First-principles data

According to MACE-MPA-0 (machine-learned potential), the (100) surface of LaBiO3 in Pnma (6.5 Å film) has a specific surface energy of 0.61 J m-2.
According to PBEsol, Rb2K2OBr2 in I4/mmm has an electron effective mass m* of 0.36 mₑ.